Crystal & Symmetry & System & Functional & Result \\
\hline
RbBaBr$_{3}$(100) & Pmmn & 7.3 Å thick film & HSE12s & ionization energy 6.31 eV \\
ordered Ca$_{3}$Ga$_{0.5}$Al$_{0.5}$ & I4/mmm & - & PBEsol & mean atomic volume 32.2 Å3/atom \\